Crystal	System	Method	Remark	Gibbs energy of the reactant complex relative to the separated reactants (25 °C) [kJ/mol]	Gibbs energy of the transition state relative to the separated reactants (Ti-O breaks, 25 °C) [kJ/mol]	Gibbs energy of the product complex relative to the separated reactants (25 °C) [kJ/mol]
hydrolysis of the Ti–O bond in the TiO2 cluster model Ti(OH)3-OTi(OH)3 by H2O in aqueous solution	+6 explicit H2O, pure H2O, hydrolysis	LC-ωPBE-D3(BJ)/SMD//B3LYP-D4	this method missed its lab check; includes the metal's uptake of water; the metal may hold too few waters; forms with a further bridge, which can be much lower, were left out	-4.1	23.6	22.3